r2SCAN meta-GGA predicts that Tb4Zn3Al [Im-3m] has an incompressibility of 65 GPa. r2SCAN meta-GGA predicts that orthorhombic Ni₅Mn₂Ge [Pbam] has an incompressibility of 178 GPa. r2SCAN meta-GGA gives Heusler SnFeCo₂ an incompressibility of 182 GPa. r2SCAN+rVV10 gives CaTeO3 [P21] an incompressibility of 35 GPa. r2SCAN+rVV10 predicts that rhombohedral ScBiS₂ [R3̄m] has an incompressibility of 68 GPa. r2SCAN meta-GGA predicts that CuAl2-type NiTa₂ has an incompressibility of 232 GPa. r2SCAN+rVV10 predicts that AgCdAlTe3 [Cm] has an incompressibility of 47 GPa. r2SCAN meta-GGA predicts that tetragonal InRhSc₂ [P4/mmm] has an incompressibility of 94 GPa. r2SCAN+rVV10 predicts that hexagonal rubidium disulfide (Rb₂S₂) [P6̄2m] has an incompressibility of 20 GPa. r2SCAN meta-GGA predicts that rhombohedral Co₂Fe₂Ge [R3̄m] has an incompressibility of 183 GPa. r2SCAN meta-GGA predicts that hexagonal Sn₃AuNa₂ [P6₃/mmc] has an incompressibility of 42 GPa. r2SCAN meta-GGA gives tetragonal Ga₂Co₅Mn [I4/mmm] an incompressibility of 190 GPa. r2SCAN meta-GGA gives tetragonal Ga₃Ca₅ [I4/mcm] an incompressibility of 33 GPa. r2SCAN+rVV10 predicts that rhombohedral LaKTe₂ [R3̄m] has an incompressibility of 29 GPa. r2SCAN+U gives CrZr2O6 [P-1] an incompressibility of 222 GPa. r2SCAN+rVV10 gives trigonal PaCs₂F₆ [P3̄m1] an incompressibility of 27 GPa. r2SCAN meta-GGA predicts that hexagonal Cu₃Sc₂Si [P6₃/mmc] has an incompressibility of 125 GPa. r2SCAN meta-GGA gives Li2Sn2Se3 [C2/c] an incompressibility of 18 GPa. r2SCAN meta-GGA predicts that thortveitite-type magnesium pyroarsenate [C2/m] has an incompressibility of 116 GPa. r2SCAN meta-GGA gives orthorhombic Sc₂YO₄ [Cmcm] an incompressibility of 184 GPa. r2SCAN+U+rVV10 gives monoclinic MoY₂O₆ an incompressibility of 132 GPa. r2SCAN+rVV10 gives cubic SnPtYLi [F4̄3m] an incompressibility of 106 GPa. r2SCAN meta-GGA gives TaRu3 [Pm-3m] an incompressibility of 300 GPa. r2SCAN meta-GGA gives hexagonal CuCaP [P6₃/mmc] an incompressibility of 80 GPa.